Simulation summary

[GGA-PBEsol] hexagonal KPb2 (P63/mmc): logarithmic mean energy of the phonons that couple = 5.6 meV, London penetration depth without defects = 59 nm, coherence length without defects = 584 nm, spread of the superconducting gap over the Fermi surface = 32 %, product of λ and the phonons' mean square energy = 27 meV²
[HSE] trigonal Tb5O4I3Cl4 (P3) (remark: 4f levels left out): calculated least direct gap = 4.07 eV